Simulation summary

HSE06 hybrid DFT gives a complex of a substitutional C impurity at the O site and an O vacancy in o-HfO2 in Pca21 (charge +3, spin 1/2, on the O site with 3 Hf at a mean 2.10 Å and the O site with 4 Hf at a mean 2.18 Å, about C1 symmetry, nucleus: O with 1 C at 1.40 Å and 3 Hf at 2.07 to 2.61 Å, 1.4 Å from the atom with the most spin) (remark: the electron may be partly the host's own) an isotropic ¹⁷O hyperfine coupling a of -12.3 MHz, an axial ¹⁷O hyperfine coupling b (A∥ = a + 2b) of -18.3 MHz, a quadrupole coupling eQVzz/h of ¹⁷O of -7.10 MHz, a field-gradient asymmetry η of 0.25, a net spin on the atom (in its Voronoi cell) of 0.105 electrons and a net s spin on the atom (in its PAW sphere) of 0.002 electrons.

r²SCAN on HSE06 geometries predicts that Al on Si's site next to interstitial Na in alpha-quartz SiO2 in P3221 (charge +1, spin 1/2, about C1 symmetry, nucleus: O with 2 Si at 1.61 to 1.62 Å, 4.97 Å from the atom with the most spin) (remark: HSE06, which gave the structure, may spread the hole too far; in a test radical the isotropic part was over 25% off the all-electron value) has an isotropic ¹⁷O hyperfine coupling a of -5.76 MHz and an axial ¹⁷O hyperfine coupling b (A∥ = a + 2b) of -3.46 MHz.